DFT results

## Ti8C3ON4 [R-3m]
r²SCAN results
wavelength (dip in reflectance): 480 nm
reflectance (dip in reflectance): 29 %

## La2CuS4 [P21/c]
r²SCAN results
distance to the next valence band: 0.09 eV

## Na3WO4Cl [P4/nmm]
r²SCAN results
bulk over shear modulus: 1.66
longitudinal sound speed: 4.27 km/s
transverse sound speed: 2.47 km/s
mean sound speed: 2.74 km/s
Debye temperature: 321 K
minimum lattice thermal conductivity: 0.79 W/(m K)

## tetragonal ScZr$_2$TiBi$_2$ [I4mm]
r²SCAN results
states at Fermi level with spin-orbit coupling: 0.81 per eV per atom

## Mg14ZnSi [P-6m2]
r²SCAN results
formation energy: 0.03 eV per atom

## triclinic C$_{32}$H$_{30}$Fe$_2$N$_4$O$_2$ [P$\bar{1}$]
r²SCAN+rVV10 results
volume: 8.7 Å³ per atom

## monoclinic Ag$_3$IrF$_6$ [P2$_1$/c]
r²SCAN+SOC results
valence spin splitting: 0.00 meV
valence spin splitting coefficient α: 0.00 eV Å
conduction spin splitting: 0.00 meV
conduction spin splitting coefficient α: 0.00 eV Å

## SrYRh2In4 [Amm2]
r²SCAN results
elastic constant (C44): 21.7 GPa
elastic constant (C55): 37.7 GPa
elastic constant (C66): 62.6 GPa